| Compound | System | Functional | Remark | log10(k∞,max/s⁻¹) at 200 °C | log10(k∞,max/s⁻¹) at 300 °C | log10(k∞,max/s⁻¹) at 400 °C |
|---|---|---|---|---|---|---|
| gas-phase reaction Sb(SiMe3)3 → Sb(SiMe3)2 + SiMe3 | - | a collision-limit estimate on PBE0-D3(BJ) | not checked against measurements | -8.8 | -3.7 | -0.1 |
| gas-phase reaction SiMe2Cl2 → SiMe2Cl + Cl | - | a collision-limit estimate on r2SCAN-D4//PBE0-D3(BJ) | not checked against measurements | -34.3 | -25.3 | -18.9 |
| gas-phase reaction Ga(SiH3)Cl2 → GaCl2 + SiH3 | - | a collision-limit estimate on ωB97M(2)//PBE0-D3(BJ) | not checked against measurements | -14.7 | -9.1 | -5.1 |
| the gas-phase reaction Fe(mmp)2 → Fe(mmp) + mmp | mmp: 1-methoxy-2-methyl-2-propoxo | a collision-limit estimate on ωB97M(2)//PBE0-D3(BJ) | not checked against measurements | -29.2 | -20.4 | -14.3 |
| gas-phase reaction Zr(NMe2)(OiPr)3 → Zr(NMe2)(OiPr)2 + OiPr | - | a collision-limit estimate on r2SCAN-D4//PBE0-D3(BJ) | not checked against measurements | -30.1 | -21.3 | -15.1 |
| gas-phase reaction PBr2 → PBr + Br | - | a collision-limit estimate on PBE0-D3(BJ) | not checked against measurements | -13.9 | -8.7 | -5.1 |
| the gas-phase reaction ReCp(CO)2(NCMe) → ReCp(CO)(NCMe) + CO | NCMe: acetonitrile | a collision-limit estimate on ωB97M-V//PBE0-D3(BJ) | not checked against measurements; a ground state's spin is unsure | -11.5 | -6.3 | -2.7 |
| the gas-phase reaction [InH3]2 → 2 InH3 | - | a collision-limit estimate on ωB97M(2)//PBE0-D3(BJ) | not checked against measurements | 5.7 | 7.6 | 8.8 |